Calculated properties

clean (110) facet of W, reaction WOCl4 → WOCl3* + Cl* at a full inhibitor layer of butanethiol (bound by BuSH → C4H9* + S* + ½ H2; 2.7 per nm²), cell footprint 1.48 nm², gas pressure set to 10 Pa / transition-state theory on rev-vdW-DF2//r2SCAN+rVV10 (remark: not checked against measurements; an unconfirmed saddle; each molecule is taken to wait as the bound ion; the adsorbed precursor is ionized, so this holds only at about one per cell; the inhibitors move aside, over an unknown barrier; the top may be a constrained point on the way into the layer; with estimated vibrations) / activation energy for reaction out of the adsorbed state from the Arrhenius equation at 400 °C: 0.67 eV / decadic logarithm of the rate coefficient in s⁻¹ for reaction out of the adsorbed state at 400 °C: 7.2 / log10 of the gross forward rate per site in s⁻¹ at 400 °C, not corrected for the reverse reaction: 3.5
OH-terminated amorphous Al₂O₃ (7.2 OH nm⁻²), reaction Ru(tmm)(CO)3 → Ru(tmm)(CO)2* + CO (Ru(tmm)(CO)3 = tricarbonyl(trimethylenemethane)ruthenium) at a full inhibitor layer of (dimethylamino)trimethylsilane (bound by SiMe3(NMe2) + H* → SiC3H9* + C2H7N; 2.7 per nm²), cell footprint 1.11 nm², gas pressure set to 10 Pa / transition-state theory on optB88-vdW//r2SCAN+rVV10 (remark: not checked against measurements; a higher saddle may lie on the way; from a constrained structure, not a true saddle; one patch of a glass that a learned potential made; the slab has a lower form; with estimated vibrations) / activation energy for reaction out of the adsorbed state from the Arrhenius equation at 250 °C: 3.26 eV / decadic logarithm of the rate coefficient in s⁻¹ for reaction out of the adsorbed state at 250 °C: -18.1 / decadic logarithm of the reaction probability per incident molecule at 250 °C: -28.4
amorphous Si₃N₄ surface with 4.3 NH₂ nm⁻² and 4.3 NH nm⁻², reaction [C2H3O2]* + Mo(PhEt)2 → [C2H3O2]Mo(PhEt)* + PhEt (Mo(PhEt)2 = bis(ethylbenzene)molybdenum) at a full inhibitor layer of acetic acid (bound by AcOH + NH2* → C2H3O2* + NH3; 4.3 per nm²), less one molecule per cell,, cell footprint 1.16 nm², gas pressure set to 10 Pa / transition-state theory on optB88-vdW//r2SCAN+rVV10 (remark: not checked against measurements; from a constrained structure, not a true saddle; its edge-sharing tetrahedra may be unusually reactive; one patch of a glass that a learned potential made; the constraint may raise the top; the slab has a lower form; with estimated vibrations) / activation energy for reaction out of the adsorbed state from the Arrhenius equation at 250 °C: 1.80 eV / decadic logarithm of the rate coefficient in s⁻¹ for reaction out of the adsorbed state at 250 °C: -5.8 / decadic logarithm of the reaction probability per incident molecule at 250 °C: -12.5
OH-terminated amorphous HfO₂ (6.7 OH nm⁻²), reaction O-H* + HfCp(NMe2)3 → O-Hf(C5H5)(NMe2)2* + HNMe2 (HfCp(NMe2)3 = (cyclopentadienyl)tris(dimethylamido)hafnium) at a full inhibitor layer of acetylacetone (enol) (bound by Hacac + OH* → C5H7O2* + H2O; 3.3 per nm²), cell footprint 1.19 nm², gas pressure set to 10 Pa / transition-state theory on r2SCAN+rVV10 (remark: not checked against measurements; a higher saddle may lie on the way; a surface atom is drawn up, over an unknown barrier; an unconfirmed saddle; one patch of a glass that a learned potential made; with estimated vibrations) / activation energy for reaction out of the adsorbed state from the Arrhenius equation at 250 °C: 2.34 eV / log10 of the forward prefactor in s⁻¹ at 250 °C, with the adsorbed state as the initial state: 8.1 / decadic logarithm of the rate coefficient in s⁻¹ for reaction out of the adsorbed state at 250 °C: -14.5 / log10 of the reverse rate constant in s⁻¹ at 250 °C: 5.6 / decadic logarithm of the reaction probability per incident molecule at 250 °C: -27.6
dried amorphous SiO₂ with 1.4 × 10¹⁴ free OH/cm² and strained, exposed surface Si, reaction MoO2Cl2 → MoO2Cl2* (in which the surface's O-Si bond parts) at a full inhibitor layer of (dimethylamino)trimethylsilane (bound by SiMe3(NMe2) → SiC3H9* + C2H6N*; 0.7 per nm²), cell footprint 1.45 nm², gas pressure set to 10 Pa / transition-state theory on HSE06-D3(BJ)//r2SCAN+rVV10 (remark: not checked against measurements; an unconfirmed saddle; one patch of a glass that a learned potential made; the slab has a lower form; with estimated vibrations) / activation energy for reaction out of the adsorbed state from the Arrhenius equation at 400 °C: 0.95 eV / decadic logarithm of the rate coefficient in s⁻¹ for reaction out of the adsorbed state at 400 °C: 5.2 / log10 of the reverse rate constant in s⁻¹ at 400 °C: 0.8 / log10 of the gross forward rate per site in s⁻¹ at 400 °C, not corrected for the reverse reaction: -0.5
clean (111) facet of Cu, reaction Hf(NMe2)4 → C8H23HfN4* + H* (by C-H scission; Hf(NMe2)4 = tetrakis(dimethylamido)hafnium) at a full inhibitor layer of pyrrole (bound by pyrrole → C4H4N* + ½ H2; 4.0 per nm²), less one molecule per cell,, cell footprint 1.48 nm², gas pressure set to 10 Pa / transition-state theory on r2SCAN+rVV10 (remark: not checked against measurements; with estimated vibrations) / activation energy for reaction out of the adsorbed state from the Arrhenius equation at 250 °C: 0.94 eV / log10 of the forward prefactor in s⁻¹ at 250 °C, with the adsorbed state as the initial state: 13.1 / decadic logarithm of the rate coefficient in s⁻¹ for reaction out of the adsorbed state at 250 °C: 4.1 / log10 of the reverse rate constant in s⁻¹ at 250 °C: 10.0 / decadic logarithm of the reaction probability per incident molecule at 250 °C: -6.5
clean (110) facet of Mo, reaction Mo(CO)6 → Mo(CO)5* + CO* at a full inhibitor layer of 2,2,6,6-tetramethyl-3,5-heptanedione (enol) (bound by Hthd → C11H19O2* + ½ H2; 1.3 per nm²), cell footprint 1.54 nm², gas pressure set to 10 Pa / transition-state theory on rev-vdW-DF2//r2SCAN+rVV10 (remark: not checked against measurements; from a constrained structure, not a true saddle; the rate leaves out the wait in a deeper state, so may be far too fast; the top may be a constrained point on the way into the layer; with estimated vibrations) / activation energy for reaction out of the adsorbed state from the Arrhenius equation at 250 °C: 0.21 eV / decadic logarithm of the rate coefficient in s⁻¹ for reaction out of the adsorbed state at 250 °C: 11.4 / log10 of the reverse rate constant in s⁻¹ at 250 °C: -23.9 / decadic logarithm of the reaction probability per incident molecule at 250 °C: -4.1
Ru(0001)-(2×2)-O (0.25 ML, hcp sites), reaction BuSH → SBu* + H* (by S-H scission, on the surface's metal atoms; BuSH = butanethiol), cell footprint 1.01 nm², gas pressure set to 10 Pa / transition-state theory on optB88-vdW//r2SCAN+rVV10 (remark: r2SCAN+rVV10 missed its lab check on sticking probabilities; with estimated vibrations) / activation energy for reaction out of the adsorbed state from the Arrhenius equation at 250 °C: 0.50 eV / decadic logarithm of the rate coefficient in s⁻¹ for reaction out of the adsorbed state at 250 °C: 8.3 / log10 of the reverse rate constant in s⁻¹ at 250 °C: 3.8 / decadic logarithm of the reaction probability per incident molecule at 250 °C: 0.0
bare TiN(100), reaction MoO2Cl2 → MoO2Cl* + Cl* at a full inhibitor layer of bis(dimethylamino)dimethylsilane (bound by SiMe2(NMe2)2 → SiC4H12N* + C2H6N*; 1.1 per nm²), less one molecule per cell,, 1.78 nm² cell, gas at 10 Pa / transition-state theory on rev-vdW-DF2//r2SCAN+rVV10 (remark: not checked against measurements; its electronic state is in doubt; with estimated vibrations) / activation energy for reaction out of the adsorbed state from the Arrhenius equation at 400 °C: 0.89 eV / decadic logarithm of the rate coefficient in s⁻¹ for reaction out of the adsorbed state at 400 °C: 6.6 / log10 of the reverse rate constant in s⁻¹ at 400 °C: 10.4 / log10 of the gross forward rate per site in s⁻¹ at 400 °C, not corrected for the reverse reaction: 4.2
hydroxylated m-ZrO₂(-111) with 4.5 × 10¹⁴ bridging OH/cm², reaction [C4H8O]H* + Hf(NMe2)4 → [C4H8O]Hf(NMe2)3* + HNMe2 (Hf(NMe2)4 = tetrakis(dimethylamido)hafnium) at a full inhibitor layer of butanal (bound by butanal + H* → C4H9O*; 3.0 per nm²), cell footprint 1.33 nm², gas pressure set to 10 Pa / transition-state theory on ωB97M-V//r2SCAN+rVV10 (remark: not checked against measurements; from a constrained structure, not a true saddle; the top may be a constrained point on the way into the layer; with estimated vibrations) / activation energy for reaction out of the adsorbed state from the Arrhenius equation at 250 °C: 0.66 eV / decadic logarithm of the rate coefficient in s⁻¹ for reaction out of the adsorbed state at 250 °C: 1.4 / log10 of the reverse rate constant in s⁻¹ at 250 °C: 3.3 / decadic logarithm of the reaction probability per incident molecule at 250 °C: -9.9